First-principles data

Fm-3m Au(110) on P2/c ZnWO4(010), fit 4; r2SCAN+rVV10; shortest nearest-neighbour distance across the interface: 2.44 Å; interfacial dipole: 0.212 eV
CdSe(10$\bar{1}$0) [P6$_{3}$mc] covered by K$_{2}$SO$_{4}$(001) [Pnma]; r2SCAN+rVV10; work of separation per unit area: 0.486 J/m^2; shortest nearest-neighbour distance across the interface: 2.36 Å; interfacial dipole: -1.99 eV
BeAl$_{2}$O$_{4}$(010) [Pnma] covered by Mg$_{2}$Ge(110) [Fm$\bar{3}$m]; r2SCAN+rVV10; work of separation per unit area: 1.16 J/m^2; shortest nearest-neighbour distance across the interface: 1.97 Å; interfacial dipole: 0.335 eV
Ag$_{2}$O(100) [Pn$\bar{3}$m]/CdZnTe$_{2}$(100) [P$\bar{4}$m2] [zincblende (110)] heterostructure; r2SCAN+rVV10 with HSE06 band edges; band offset VBM(Ag$_{2}$O) − VBM(CdZnTe$_{2}$): -0.722 eV; band offset CBM(Ag$_{2}$O) − CBM(CdZnTe$_{2}$): -1.22 eV
Pr$_{2}$O$_{2}$S(0001) [P$\bar{3}$m1] covered by SiO$_{2}$(001) [I$\bar{4}$2d]; r2SCAN+rVV10; work of separation per unit area: 2.47 J/m^2; shortest nearest-neighbour distance across the interface: 1.62 Å; interfacial dipole: 2.45 eV
P41212 TeO2(101) on Pmn21 Te2SO7(010); r2SCAN+rVV10; work of separation per unit area: 0.171 J/m^2; shortest nearest-neighbour distance across the interface: 2.86 Å; interfacial dipole: 0.514 eV
Mn$_{3}$Ga(001) [I4/mmm] covered by MnAs(10$\bar{1}$0) [P6$_{3}$/mmc]; r2SCAN+rVV10; work of separation per unit area: 2.40 J/m^2; shortest nearest-neighbour distance across the interface: 2.41 Å; contact potential difference: 0.606 eV
ZnGeP$_{2}$(100) [I$\bar{4}$2d] covered by HfH$_{2}$(101) [I4/mmm]; r2SCAN+rVV10 (remark: this method failed a lab check: work of separation); work of separation per unit area: 1.71 J/m^2
Cu$_{3}$VS$_{4}$(110) [P$\bar{4}$3m]/RbLaO$_{2}$(10$\bar{1}$4) [R$\bar{3}$m] heterostructure, fit 2; r2SCAN+rVV10 with HSE06 band edges; band offset VBM(Cu$_{3}$VS$_{4}$) − VBM(RbLaO$_{2}$): 0.616 eV; band offset CBM(Cu$_{3}$VS$_{4}$) − CBM(RbLaO$_{2}$): -2.13 eV
C2/m Ga2O3(100) on F-43m BeTe(110); r2SCAN+rVV10 with HSE06 band edges; band offset VBM(Ga$_{2}$O$_{3}$) − VBM(BeTe): -3.36 eV; band offset CBM(Ga$_{2}$O$_{3}$) − CBM(BeTe): -1.58 eV
P4/nmm SnO(001) on P-4m2 Ga2AsP(100) [zincblende (110)]; r2SCAN+rVV10 with HSE06 band edges; band offset VBM(SnO) − VBM(Ga$_{2}$AsP): 0.171 eV; band offset CBM(SnO) − CBM(Ga$_{2}$AsP): -1.35 eV
Nb$_{3}$Au(100) [Pm$\bar{3}$n]/TiO$_{2}$(112) [I4$_{1}$/amd] contact; r2SCAN+rVV10 with HSE06 band edges (remark: this method failed a lab check: a barrier's change between two metals on one substrate); electron Schottky barrier: 0.248 eV; hole Schottky barrier: 3.34 eV
In$_{0.25}$Al$_{0.25}$Ga$_{0.5}$Sb/InAlSb (37.5% In) heterojunction, coherently strained to (001)-oriented In$_{0.25}$Al$_{0.75}$Sb; HSE06 with spin–orbit coupling; band offset CBM(In$_{0.375}$Al$_{0.625}$Sb) − CBM(In$_{0.25}$Al$_{0.25}$Ga$_{0.5}$Sb): 0.429 eV; band offset VBM(In$_{0.25}$Al$_{0.25}$Ga$_{0.5}$Sb) − VBM(In$_{0.375}$Al$_{0.625}$Sb): 0.153 eV; theoretical band gap of In$_{0.25}$Al$_{0.25}$Ga$_{0.5}$Sb: 0.667 eV; theoretical band gap of In$_{0.375}$Al$_{0.625}$Sb: 1.25 eV
CdSe(110) [F$\bar{4}$3m]/Al$_{2}$O$_{3}$(100) [C2/m] heterostructure; r2SCAN+rVV10 with HSE06 band edges; band offset VBM(CdSe) − VBM(Al$_{2}$O$_{3}$): 1.75 eV; band offset CBM(CdSe) − CBM(Al$_{2}$O$_{3}$): -3.50 eV
AgTcO$_{4}$(001) [I4$_{1}$/a] covered by SmSF(001) [P4/nmm]; r2SCAN+rVV10; work of separation per unit area: 0.747 J/m^2; shortest nearest-neighbour distance across the interface: 2.53 Å; interfacial dipole: 0.209 eV
Pa-3 PdAs2(100) on P4mm BaTiO3(210); r2SCAN+rVV10 with HSE06 band edges (remark: this method failed a lab check: a barrier's change between two metals on one substrate); electron Schottky barrier: 0.282 eV; hole Schottky barrier: 3.00 eV
Ga/CdSe(000$\bar{1}$) Schottky contact; r²SCAN; specific interfacial energy: 0.330 J/m^2
PtTeSe/HfS$_{2}$ van der Waals heterostructure; r2SCAN+rVV10 with HSE06 band edges (remark: this method failed a lab check: barrier for holes); band offset VBM(HfS$_{2}$) − VBM(PtTeSe): -1.19 eV
Ag$_{3}$PSe$_{4}$(010) [Pmn2$_{1}$] covered by NaErS$_{2}$(0001) [R$\bar{3}$m]; r2SCAN+rVV10; work of separation per unit area: 0.369 J/m^2; shortest nearest-neighbour distance across the interface: 3.07 Å; interfacial dipole: -1.09 eV
CdS(11$\bar{2}$0) [P6$_{3}$mc] covered by GaSe(0001) [P$\bar{6}$m2]; r2SCAN+rVV10; work of separation per unit area: 0.231 J/m^2; shortest nearest-neighbour distance across the interface: 3.54 Å; interfacial dipole: -0.316 eV
MoSe$_{2}$(0001) [P6$_{3}$/mmc] covered by ZnO(0001)B [P6$_{3}$mc], fit 2; r2SCAN+rVV10; work of separation per unit area: 0.646 J/m^2; shortest nearest-neighbour distance across the interface: 2.75 Å
Nb$_{2}$B$_{3}$(010) [Cmcm] covered by MoP$_{2}$(010) [Cmc2$_{1}$]; r2SCAN+rVV10; work of separation per unit area: 3.19 J/m^2; shortest nearest-neighbour distance across the interface: 2.34 Å; contact potential difference: 0.771 eV
Zn3Se2S (space group Cc); an estimate of the branch point (r2SCAN); E$_{CNL}$ − E$_{V}$: 1.34 eV
CsCuO(100) [Cmcm]/BaTe(100) [Fm$\bar{3}$m] heterostructure; r2SCAN+rVV10 with HSE06 band edges; band offset VBM(CsCuO) − VBM(BaTe): 0.278 eV; band offset CBM(CsCuO) − CBM(BaTe): 0.422 eV
SnSb2Te4 on MoSi2N4; r2SCAN+rVV10 with HSE06 band edges (remark: this method failed a lab check: barrier for holes); band offset VBM(MoSi$_{2}$N$_{4}$) − VBM(SnSb$_{2}$Te$_{4}$): -1.04 eV
Gd$_{3}$Ga$_{5}$O$_{12}$(110) [Ia$\bar{3}$d]/CsICl$_{2}$(10$\bar{1}$1) [R$\bar{3}$m] heterostructure; r2SCAN+rVV10 with HSE06 band edges (remark: 4f levels left out); band offset VBM(Gd$_{3}$Ga$_{5}$O$_{12}$) − VBM(CsICl$_{2}$): -0.325 eV; band offset CBM(Gd$_{3}$Ga$_{5}$O$_{12}$) − CBM(CsICl$_{2}$): 1.67 eV
Fm-3m KF(100) on I-42d CuInS2(110); r2SCAN+rVV10 with HSE06 band edges; band offset VBM(KF) − VBM(CuInS$_{2}$): -4.92 eV; band offset CBM(KF) − CBM(CuInS$_{2}$): 2.29 eV
BaTiO$_{3}$(100) [Amm2]/SiC(110) [F$\bar{4}$3m] heterostructure; r2SCAN+rVV10 with HSE06 band edges; band offset VBM(BaTiO$_{3}$) − VBM(SiC): -2.02 eV; band offset CBM(BaTiO$_{3}$) − CBM(SiC): -0.732 eV
Fm-3m LiI(110) on Immm CsS(101), fit 2; r2SCAN+rVV10 with HSE06 band edges; band offset VBM(LiI) − VBM(CsS): -0.444 eV; band offset CBM(LiI) − CBM(CsS): 1.82 eV
Be1 Cd1 S2 (space group Pna2$_{1}$); HSE; valence band complexity factor N$_{v}$*K* from HSE06: 1.1; smallest eigenvalue of the HSE06 hole effective mass tensor: 0.68 m₀; largest principal hole effective mass (HSE06): 1.68 m₀; smallest HSE06 direct gap between the top two valence bands near the band edge: 0.03 eV; assured N$_{v}$*K* for holes (HSE06): 1.1; assured valence-band density of states effective mass at the HSE06 level: 1.08 m₀
CaSnO$_{3}$(0001) [R$\bar{3}$] covered by SrZnO$_{2}$(001) [Pnma]; r2SCAN+rVV10; work of separation per unit area: 0.879 J/m^2; shortest nearest-neighbour distance across the interface: 2.26 Å; interfacial dipole: 2.30 eV
AlSb(100) [F$\bar{4}$3m]/SrS$_{2}$(001) [I4/mcm] heterostructure; r2SCAN+rVV10 with HSE06 band edges; band offset VBM(AlSb) − VBM(SrS$_{2}$): -0.0103 eV; band offset CBM(AlSb) − CBM(SrS$_{2}$): -0.832 eV